| Crystal | Space group | System | Theory | Change in volume [%] |
|---|---|---|---|---|
| La<sub>2</sub>IrO<sub>5</sub> | I4/m | at 7.5 GPa | r²SCAN | -4.787 |